First-principles data

## amorphous SiO2 with 4.1 OH per nm², reaction [C4H9O3P]H* + HfI4 → [C4H9O3P]HfI3* + HI at a full inhibitor layer of butylphosphonic acid (bound by BuPO3H2 + OH* → PC4H10O3* + H2O; 3.4 per nm²), less one molecule per cell,, 1.45 nm² cell
optB88-vdW//r2SCAN+rVV10 results
remark: not checked against measurements; from a constrained structure, not a true saddle; one patch of a glass that a learned potential made; the products lie above the transition state; the slab has a lower form
apparent barrier (transition state vs. separated reactants): -1.85 eV